* Ag1 Au1 Pd6 (space group P4/mmm), Pt$_\text{Pd}$ center (next to 4 Ag and 8 Pd), 1 in 24: SevenNet-l3i5 (machine-learned potential) substitution energy 0.06 eV
* Ir4 Si4 Ta3 Zr1 (space group Pm), Va$_\text{Ir}^{0}$ center (site 3 of 4), 24-atom cell, from the pure elements: DFT-LDA (remark: doubtful: it includes the strain energy of another functional's geometry) defect formation energy 3.03 eV
* Bi3 S1 Te2 (space group P$\bar{3}$m1), Pt$_\text{Bi}$ center (next to 3 S), 1 in 18: DFT (PBEsol) (remark: doubtful: it includes the strain energy of another functional's geometry) substitution energy 1.43 eV
* Ga1 Pb7 Sn1 (space group P312): optB86b-vdW density of states within about 0.4 eV of the Fermi level 0.443 states/eV per atom